First-principles data

[DFT-r2SCAN] Y2CoNiGa4 [Amm2]: electrons per atom (filled shells, Y 4d) = 2.1, band centre from the Fermi level (filled shells, Y 4d) = -2.37 eV, electrons per atom (filled shells, Co 3d) = 7.9, band centre from the Fermi level (filled shells, Co 3d) = -1.47 eV, electrons per atom (filled shells, Ni 3d) = 8.8, band centre from the Fermi level (filled shells, Ni 3d) = -1.98 eV
[r2SCAN+rVV10] Sb2S6O21 [P-1, #2]: electrons per atom (filled shells, Sb 5s) = 1.8, band centre from the valence band top (filled shells, Sb 5s) = -5.64 eV, electrons per atom (filled shells, Sb 5p) = 1.3, band centre from the valence band top (filled shells, Sb 5p) = -5.46 eV, electrons per atom (filled shells, S 3p) = 1.3, band centre from the valence band top (filled shells, S 3p) = -6.59 eV
[r2SCAN+U] CsPuBr2Cl6 [P-1]: electrons per atom (filled shells, Cs 5p) = 6.0, band centre from the valence band top (filled shells, Cs 5p) = -6.49 eV, electrons per atom (filled shells, Pu 6d) = 2.4, electrons per atom (filled shells, Pu 5f) = 4.8, band centre from the valence band top (filled shells, Pu 5f) = -2.25 eV, electrons per atom (filled shells, Br 4p) = 5.0
[DFT-r2SCAN] La2Mn2Cu15 [R-3m]: electrons per atom (filled shells, La 5d) = 2.5, band centre from the Fermi level (filled shells, La 5d) = -2.71 eV, electrons per atom (filled shells, La 4f) = 0.2, band centre from the Fermi level (filled shells, La 4f) = -2.40 eV, electrons per atom (filled shells, Mn 3d) = 5.6, band centre from the Fermi level (filled shells, Mn 3d) = -3.50 eV
[DFT-r2SCAN] ordered HfAs0.75P0.25 [P-3m1, #164]: electrons per atom (filled shells, Hf 5d) = 3.1, band centre from the Fermi level (filled shells, Hf 5d) = -3.56 eV, electrons per atom (filled shells, As 4s) = 1.5, band centre from the Fermi level (filled shells, As 4s) = -12.01 eV, electrons per atom (filled shells, As 4p) = 3.8, band centre from the Fermi level (filled shells, As 4p) = -4.05 eV
[DFT-r2SCAN] LaAu9Sn2 [R-3m]: electrons per atom (filled shells, La 5d) = 2.0, band centre from the Fermi level (filled shells, La 5d) = -3.37 eV, electrons per atom (filled shells, La 4f) = 0.2, band centre from the Fermi level (filled shells, La 4f) = -2.61 eV, electrons per atom (filled shells, Au 5d) = 9.7, band centre from the Fermi level (filled shells, Au 5d) = -4.57 eV
[DFT-r2SCAN] (NH4)2AlB5O10·4H2O [C2221]: electrons per atom (filled shells, N 2p) = 4.2, band centre from the valence band top (filled shells, N 2p) = -6.54 eV, electrons per atom (filled shells, H 1s) = 0.4, band centre from the valence band top (filled shells, H 1s) = -6.51 eV, electrons per atom (filled shells, Al 3p) = 0.7, band centre from the valence band top (filled shells, Al 3p) = -3.50 eV
[DFT-r2SCAN] lithium dysprosium tetraphosphate (LiDyP4O12) [C2/c, #15]: electrons per atom (filled shells, Dy 5d) = 1.1, band centre from the valence band top (filled shells, Dy 5d) = -3.27 eV, electrons per atom (filled shells, P 3p) = 1.1, band centre from the valence band top (filled shells, P 3p) = -5.43 eV, electrons per atom (filled shells, O 2p) = 5.0, band centre from the valence band top (filled shells, O 2p) = -2.57 eV